DFT results

Calculations on a free-standing Hf0.5Zr0.5O2 slab (parent phase: non-polar orthorhombic Pbcn, orientation: (010), cation layers: 6) (hkl relative to a 4.9 Å × 5.7 Å × 5.2 Å cell, alternating Hf and Zr cation planes, unpassivated) with LDA on r²SCAN+rVV10 geometries (remark: not checked against measurements) yield a surface formation energy (mean of both faces) of 1.5 J/m^2, an energy above the bulk monoclinic (P21/c) polymorph of 603.7 meV per cation, a bulk energy difference ΔE, parent phase minus monoclinic (P21/c) phase of 194.4 meV per cation and an abs(E_vac(top face) − E_vac(bottom face)) of 0.28 eV. With B2GP-PLYP-D3(BJ)//ωB97X-D3(BJ), we obtain for the gas-phase ion-pair formation e⁻ + AlCl2(SMe) → AlCl2⁺ + SMe⁻ + e⁻ (remark: not checked against measurements) a thermodynamic energy threshold E_thr at 0 K of 9.83 eV. With HSE06 on r²SCAN geometries, we obtain for an In atom (with a share of the trapped electrons; neighbours O at 2.10, 2.14, 2.33 and 2.48 Å; nearest metal Zn at 2.66 Å; 2.98 Å from the defect) at interstitial H (charge -1; as a hydroxyl; nearest metals Zn at 2.5 Å, In at 2.6 Å, Zn at 2.6 Å, In at 3.0 Å and Zn at 3.0 Å) in low-density non-crystalline InGaZnO4 (mass density 4.75 g/cm³) (remark: such values missed their lab check, which had only other elements; a learned potential made the glass; it may ionize in a larger cell; metals trap two of the electrons, and in HSE06 such forms are almost never as stable as charge +1) an indium-115 quadrupolar coupling C_Q of -351 MHz and an electric field gradient asymmetry parameter of 0.57. Calculations on a carbon interstitial defect in 2H-AlN (N↑ − N↓ equivalent to 2 μB at q = 0 and 1 μB at q = -1, higher-lying local minimum at q = 0) with DD-r²SCAN (remark: the spin is unsure; such values missed their lab check) yield a vertical optical emission energy, conduction band to defect, charge 0 before capture of 1.23 eV, a vertical electron photoionization energy of the defect in charge state -1 of 3.60 eV, a vertical luminescence energy for valence-band hole capture, initial defect charge -1 of 3.05 eV and an optical ionization energy (vertical) for hole detrapping from charge 0 of 5.42 eV. Calculations on the N2O/TiN(100) adsorption system with a bare substrate (non-dissociative adsorption, θ = 0.86 nm⁻²) with r²SCAN+rVV10 (remark: at best metastable, as a reacted form is lower in r2SCAN+rVV10) yield a shortest adsorbate–surface N–Ti distance of 1.94 Å, a shortest adsorbate–surface O–Ti distance of 2.14 Å, a largest Δd(N-O) on adsorption of 0.140 Å and a largest-magnitude change in N-N bond length on adsorption (signed) of 0.079 Å. With r²SCAN+rVV10//rev-vdW-DF2, we obtain for MoI adsorbed on Mo(110) precovered with 8.0 O per nm² (1.12 nm² cell) (remark: the same calculation in rev-vdW-DF2 missed its lab check on clean surfaces; the layer rearranges into a higher form than its reference, and a lower one may exist) an E_form (ref. Mo(s), HI(g), H2(g)) of -0.55 eV. Calculations on the Si_Ni substitutional defect at the (011) twin boundary in MnP-type NiSi (ground-state site, a single antisite atom per 0.66 nm²) with r²SCAN yield a shortest Si-Si bond length at the antisite atom of 2.43 Å, a shortest Si-Ni bond length at the antisite atom of 2.49 Å, a Bader charge of the antisite Si atom of 0.12 e and a Voronoi volume of the Si antisite of 13.3 Å3. Calculations on the etch step (*O)2SiF2 + H2(g) → (*O)SiHF2 + *OH (H2 breaking the Si-O back bond) on α-quartz SiO2(0001) with 9.7 geminal silanols per nm² (1.44 nm² cell) with transition-state theory on r²SCAN+rVV10 (remark: this method missed its lab check on barriers; a higher saddle may lie on the way; a lower path may exist) yield a log10 of the reaction rate per free site in s⁻¹ from the gas phase at 1 Torr and 25 °C of -37.7, a log10 of the reaction rate per free site in s⁻¹ from the gas phase at 1 Torr and 250 °C of -19.8 and a log10 of the reaction rate per free site in s⁻¹ from the gas phase at 1 Torr and 600 °C of -10.3.